Crystal	Space group	Case	Theory	Remark	Result
Ni (nickel)	Fm-3m	bromine interstitial defect, ferromagnetic, lowest-energy site, Br coordinated by 6 Ni, host Ni relaxed off the lattice sites	RPBE	-	Br Bader charge -0.36 e; Bader atomic volume of bromine 14.4 Å³; Br site moment, m(Br) 0.05 Bohr magnetons; Δμ_tot relative to the defect-free crystal -2.7 Bohr magnetons
a-InGaZnO4 functionalized with OH at 6.9 groups/nm²	-	Br atom (in Br2HOSn; bonded to Sn; one of 2 alike) of the adsorbed product of the step O-SnBr3* + H2O → O-SnBr2(OH)* + HBr (earlier: SnBr4 binds at O-H and loses Br as HBr), adsorbed at an areal density of 0.86/nm²	r2SCAN on r2SCAN+rVV10 geometries	one small patch, and a learned potential made the glass; the surface is metastable, as it has a lower form; the product may have lower forms	Bader effective charge of bromine in the ground state -0.53 e; Bader charge of Br with the core hole (hole charge included) 0.15 e; Bader electrons gained by the adsorbate upon core-hole creation (overestimates the charge transfer) 0.22; spread of initial-state Br 3d5/2 binding-energy shifts over like sites (maximum minus minimum) 0.07 eV
Ni2Al3	P-3m1	Br trapped at a vacancy of Ni, Br next to 7 Al	r²SCAN	-	Br Bader charge -1.17 e; Bader atomic volume of bromine 24.0 Å³
bare monoclinic HfO2(-111)	-	Br atom (bonded to 2 Hf of the surface) of reacted Br2 (split into Br (on Hf) and Br (on O)), coverage 0.76 per nm²	r2SCAN on r2SCAN+rVV10 geometries	other products may be lower	Bader effective charge of bromine in the ground state -0.67 e; Bader charge of Br with the core hole (hole charge included) 0.06 e; Bader electrons gained by the adsorbate upon core-hole creation (overestimates the charge transfer) 0.25